Computed values

When ZrTiGe$_{2}$Si$_{2}$(1 0 0) surface (C2) (slab thickness = 8.7 Å) is calculated with DFT-PBEsol, the surface formation energy is 1.67 J/m2.

When 1T-palladium ditelluride(11$\bar{2}$0) surface (slab thickness = 10.1 Å) is calculated with DFT-r2SCAN (remark: doubtful: it includes the strain energy of another functional's geometry), the surface formation energy is 0.64 J/m2.